DFT results

compound	symmetry	case	method	remark	lowest resonance frequency in phonon scattering from the phase shifts, including broad resonances [THz]
4H-CSi	P6$_{3}$mc, no. 186	S substitutional on C, 4H, hexagonal carbon site, neutral charge state	r2SCAN + T-matrix	not checked against measurements	7.8